TiHf2Nb3C3 (R3); HSE12; computed band gap 0.00 eV
As3AlN3Sb (Cm); hybrid DFT (HSE06) (remark: doubtful: so small a gap may close between the k-points); computed band gap 0.03 eV
Ga2Al2As3Bi (R3m); hybrid DFT (HSE06); computed band gap 0.00 eV
Fe3NiCo2 (Cmmm), on the lattice of Fe3PtCo2; DFT (PBEsol); computed band gap 0.00 eV
VWCN (Amm2), in the NbWCN lattice; hybrid DFT (HSE06); computed band gap 0.00 eV
Ga5Al2As4Sb3 (R3m), -1.5% biaxial strain parallel to (10-10), zero out-of-plane strain; DFT (r2SCAN); computed band gap 0.00 eV
ScZrAuZn (P4mm); optB86b-vdW; computed band gap 0.00 eV
TaSe2 (R-3m), +3% biaxial strain parallel to (0001), zero out-of-plane strain; HSE06+D3(BJ); computed band gap 0.00 eV [lab value: unstrained TaSe2 (phase not stated): band gap = 0 eV (a metal, no gap)]
beta-Zn2P2O7 (C2/m); hybrid DFT (HSE06); computed band gap 5.88 eV
ScGaY2N4 (Cmmm); r2SCANh; computed band gap 1.70 eV
SrPdMg (P-6m2), in the SrPdIn lattice; hybrid DFT (HSE06); computed band gap 0.00 eV
K2Zn2PAs (P-6m2); M06-SX; computed band gap 1.32 eV